[r²SCAN] ScZr2Ru [Imm2]: CIELAB lightness = 79, a* = 0.00, yellowness (b*) = 4, CIE 1976 a,b chroma = 4
[r²SCAN] Hf2RuSi2 [C2/m]: g(EF) = 0.35 per eV per atom
[r²SCAN] In [Fm-3m]: shortest In–In distance = 3.34 Å
[r2SCAN + spin-orbit coupling] C16H16BFeP [P-1]: SOC-induced valence-band spin splitting = 0.00 meV, spin-splitting coefficient αVB = 0.00 eV Å, energy separation of the spin-split conduction bands = 0.00 meV, conduction-band spin-splitting constant α = 0.00 eV Å
[r²SCAN] AgIn2Ga5 [P21/m]: ⟨q_Bader⟩(Ag) = -0.36 e, ⟨q_Bader⟩(In) = 0.36 e, ⟨q_Bader⟩(Ga) = -0.07 e
[r2SCAN+rVV10] In2Se2S [I41md]: in-plane (ab) hole effective mass = 0.59 m₀, m*h,∥c = 4.1 m₀
[r²SCAN] Sr3Pd2Sn2 [Pbcm]: theoretical electronic band gap Eg with SOC included = 0.00 eV
[r²SCAN] Mg5Rh6Te [Cmmm]: volume-normalized absorption cross section of a small nanosphere in water (400–700 nm) = 19 μm²/μm³, volume-normalized absorption cross section of a small nanosphere in water (700–1350 nm) = 5.6 μm²/μm³